## non-crystalline SiO$_{2}$ with 4.1 surface OH groups per square nanometer, reaction [C5H13O2Si]* + Mo(CO)6 → [C5H13O2Si]Mo(CO)5* + CO at a full inhibitor layer of trimethoxy(propyl)silane (bound by Si(nPr)(OMe)3 + H* → SiC5H13O2* + CH4O; 2.8 per nm²), less one molecule per cell,, 1.45 nm² cell, gas at 10 Pa
transition-state theory on optB88-vdW//r2SCAN+rVV10 results
remark: not checked against measurements; one patch of a glass that a learned potential made; the slab has a lower form; with estimated vibrations
log10[k(250 °C)/s⁻¹] for the adsorbed precursor state reacting: -3.6

## non-crystalline HfO$_{2}$ with 6.7 surface OH groups per square nanometer, reaction HfCp2Me2 → Hf(C5H5)2Me* + Me* (HfCp2Me2 = bis(cyclopentadienyl)dimethylhafnium), 1.19 nm² cell, gas at 10 Pa
transition-state theory on ωB97M-V//r2SCAN+rVV10 results
remark: r2SCAN+rVV10 missed its lab check on sticking probabilities; a lower path may exist; one patch of a glass that a learned potential made; with estimated vibrations
log10[k(250 °C)/s⁻¹] for the adsorbed precursor state reacting: -1.2

## amorphous Si$_{3}$N$_{4}$ surface with 4.3 NH$_{2}$ nm⁻² and 4.3 NH nm⁻², reaction [C2H3O2]* + TiCl4 → Cl* + [C2H3O2]TiCl3 at a full inhibitor layer of acetic acid (bound by AcOH + NH2* → C2H3O2* + NH3; 4.3 per nm²), 1.16 nm² cell, gas at 10 Pa
transition-state theory on HSE06-D3(BJ)//r2SCAN+rVV10 results
remark: not checked against measurements; its edge-sharing tetrahedra may be unusually reactive; one patch of a glass that a learned potential made; the slab has a lower form; with estimated vibrations
log10[k(250 °C)/s⁻¹] for the adsorbed precursor state reacting: -4.1

## non-crystalline Al$_{2}$O$_{3}$ with 7.2 surface OH groups per square nanometer, reaction MoCl5 → MoCl4* + Cl* at a full inhibitor layer of pivalic acid (bound by tBuCOOH + OH* → C5H9O2* + H2O; 3.6 per nm²), 1.11 nm² cell, gas at 10 Pa
transition-state theory on rev-vdW-DF2//r2SCAN+rVV10 results
remark: not checked against measurements; from a constrained structure, not a true saddle; one patch of a glass that a learned potential made; the slab has a lower form; with estimated vibrations
log10[k(400 °C)/s⁻¹] for the adsorbed precursor state reacting: -17.5

## bare tungsten(110), reaction [C9H15N2]* + Hf(NMe2)4 → NMe2* + [C9H15N2]Hf(NMe2)3* (Hf(NMe2)4 = tetrakis(dimethylamido)hafnium) at a full inhibitor layer of 1,3-diisopropylimidazol-2-ylidene (bound by IiPr → C9H15N2* + ½ H2; 1.3 per nm²), 1.48 nm² cell, gas at 10 Pa
transition-state theory on optB88-vdW//r2SCAN+rVV10 results
remark: not checked against measurements; from a constrained structure, not a true saddle; with estimated vibrations
log10[k(250 °C)/s⁻¹] for the adsorbed precursor state reacting: -22.3